We ran r2SCAN+rVV10 on Cl₂F₂Ru (space group Pbam, no. 55) and found that its crystal density is 4.01 g cm⁻³ and its cohesive energy per atom is 3.63 eV/atom. When CsF₆InNi (space group Imma, no. 74) is calculated with r2SCAN+U, the crystal density is 4.57 g cm⁻³ and the formation energy ΔEcp relative to the most competing phases is -7 meV/atom. When GdTiNbO6 (space group P21/c) is calculated with r2SCAN+U, the crystal density is 6.07 g cm⁻³ and the formation energy ΔEcp relative to the most competing phases is 11 meV/atom. When FeO₂ (space group P2/c, no. 13) (double counting: following, kelvin: 600) is calculated with PBEsol+DMFT at 600 K, the percentage of magnetic-ion-derived states at the poorer edge of the DMFT gap Eg, reported as 0 if Eg is zero or set by a wide band is 18 %. We ran r²SCAN on NaNi2Te3 (space group R-3m) and found that its crystal density is 5.70 g cm⁻³, its formation energy ΔEcp relative to the most competing phases is 93 meV/atom, its cohesive energy per atom is 3.22 eV/atom and its total density of states (TDOS) at EF is 0.08 per eV per atom. We ran r²SCAN on AsAuBa₂ (space group Cmcm, no. 63) and found that its mean atomic volume is 37.3 A^3/atom. When CsFeO₂ (space group Ima2, no. 46) is calculated with r2SCAN+U, the total magnetic moment per atom is 0.00 μB per atom. We ran r²SCAN on LiTe₂V (space group C2/m, no. 12) and found that its highest magnetic moment on any atom is 2.14 μB, its magnetic polarization J is 0.25 T, its Fermi-level spin polarization magnitude is 82 % and its energy change from FM to the most stable non-FM ordering is 8 meV per magnetic atom. We ran PBE on BaSrTe₂ (space group P6₃/mmc, no. 194) and found that its enthalpy of formation is -1.75 eV/atom. We ran rev-vdW-DF2 on CsTaI6 (space group R-3) and found that its mean atomic volume is 40.6 A^3/atom. We ran HSE06 on Cu₄NiSe₄Ti (space group I4̄, no. 82) and found that its calculated direct band gap is 1.39 eV. We ran r²SCAN on BaGd₂O₄ (space group Cmcm, no. 63) and found that its total magnetic moment per atom is 0.00 μB per atom. When Rb4BiSbCl12 (space group R-3) is calculated with r2SCAN+rVV10, the enthalpy of formation is -1.67 eV/atom. We ran an optimally tuned hybrid (PBE-based) on Be₂O₇Rb₂Si₂ (space group Pnn2, no. 34) and found that its SR exact-exchange weight from optimal tuning is 37.0 % and its spatial spread of the Wannier orbital on which the hybrid functional is tuned is 1.62 Å². We ran PBE on Lu₂Ni₇ (space group R3̄m, no. 166) and found that its highest magnetic moment on any atom is 0.35 μB, its magnetic polarization J is 0.13 T, its Fermi-level spin polarization magnitude is 26 % and its energy change from FM to the most stable non-FM ordering is 5 meV per magnetic atom. We ran r²SCAN on Fe₃Ni (space group P4/mmm, no. 123) and found that its crystal density is 8.11 g cm⁻³, its formation energy ΔEcp relative to the most competing phases is 25 meV/atom, its cohesive energy per atom is 4.70 eV/atom and its total density of states (TDOS) at EF is 0.56 per eV per atom.